Simulation summary

Compound  Symmetry  Case  Theory  Remark  Result  experiment
CaSb2  Cmcm  (100) surface, 11.4 Å film  r2SCAN  doubtful: it includes the strain energy of another functional's geometry  surface energy γ 0.74 J/m²  -
ordered Ga0.5Al0.5P  R3m, no. 160  P-site Sn (next to 3 Al and 1 Ga), +4.5% biaxial strain in the (0001) plane (cubic {111}), 1 in 14 substituted  PW91  -  net magnetic moment of the simulation cell (spin only) 0.926 Bohr magnetons; maximum site-projected spin moment 0.252 Bohr magnetons  -
FePtNi  P3m1, no. 156  (11-20) surface, 4.0-Å-thick slab  EAM (force field)  -  surface energy γ 2.54 J/m²  -
hcp Ag  P63/mmc  (0001) surface, 9.7 Å film  PBE+SOC  doubtful: it includes the strain energy of another functional's geometry  surface energy γ 0.85 J/m²  Ag (Fm-3m): mean surface energy 1.14 J/m² (crystal-vapor)
gallium arsenide  -  -  MACE-MPA-0 (machine-learned potential)  -  G_VRH 33.22 GPa; Young's modulus (Voigt–Reuss–Hill average) 85.09 GPa; stiffness matrix element C11 92.04 GPa; stiffness matrix element C12 50.94 GPa; stiffness matrix element C44 45.84 GPa; Poisson's ratio from the Hill-averaged bulk and shear moduli 0.281  shear modulus 47 GPa (polycrystal, 298 K), Young's modulus 118 GPa, C11 118.1 GPa, C12 53.2 GPa, C44 59.4 GPa (zincblende, single crystal, pure), Poisson's ratio 0.25
YAl3P3N  Cm  -  SCAN  doubtful: it includes the strain energy of another functional's geometry  excess enthalpy over a mechanical mixture of Cm YAl3N4 and Cm YAl3P4 -86.01 meV per atom  -
YScInN3  Imm2  (010) surface, 7.1 Å film  HSE06  -  ionization potential 4.38 eV  -
ordered Sn0.5Ge0.5S  Cm, no. 8  (010) surface, 5.9-Å-thick slab  vdW-DF2  -  electron affinity 4.09 eV  -
copper  -  -  PW91  -  DOS within ~0.2 eV of EF 0.307 states/eV per atom; ⟨vF⟩ 10.82 10⁵ m/s  -
RhRu2  P-3m1  -  PW91  -  DOS within ~0.2 eV of EF 1.061 states/eV per atom; ⟨vF⟩ 5.192 10⁵ m/s  -
K6Si2O7  P21/c, no. 14  neutral K vacancy (site 1 of 3), 30-site supercell  PBE  doubtful  net magnetic moment of the simulation cell (spin only) 1 Bohr magnetons  -
scrutinyite-type tin dioxide  -  (010) surface, 5.8-Å-thick slab  rigid-ion Morse (force field)  -  surface energy γ 1.91 J/m²  -
Hf2CN  P4/mmm  -  r2SCAN  -  volume per atom 12.0 Å³/atom  -
ordered Mg0.5Zn0.5O  Pmc21, no. 26  -  PBEsol  -  a 3.273 Å; lattice constant b 5.613 Å; lattice constant c 5.163 Å; ρ 4.261 g/cm³; nearest-neighbor distance averaged over all atoms 1.968 Å; shortest interatomic distance 1.962 Å  -
TiGaCl6  R3, no. 146  2D form, number of layers: 2  LDA  -  maximum site-projected spin moment 0.604 Bohr magnetons  -
indium monotelluride  P63/mmc, no. 194  2D form, number of layers: 1  r2SCAN  -  ionization potential 5.71 eV  -